[r2SCAN meta-GGA] BaKPS4 (Pnma): ρ = 2.80 g cm⁻³, energy above the convex hull of competing phases = -13 meV/atom, cohesive energy of the solid = 3.98 eV atom⁻¹
[r2SCAN+rVV10] In2AgAsTe2 (I-4m2): heat of formation = -0.33 eV atom⁻¹
[HSEsol] SnCu3P7 (P21/m): total magnetic moment per atom = 0.00 μB/atom
[r2SCAN meta-GGA] melilite-type ZnBa2Ge2O7(201) surface: surface energy per unit area = 0.85 J m-2